Simulation summary

crystal; system; method; remark; per-cell infrared absorption intensity for light polarized normal to the surface [km/mol]
α-cristobalite SiO₂(101) surface with 4.9 single silanol groups per nm²; band of the O-H stretch of weakly hydrogen-bonded OH bonded to Si (one mode per cell) at the reacting site after the step O-Hf(OMe)3* + H2S → O-Hf(OMe)2(SH)* + MeOH (earlier: Hf(OMe)4 monomer binds at O-H and loses OMe as MeOH), 1.6 nm² cell; r2SCAN+rVV10; "not checked against measurements; the product may have lower forms"; 160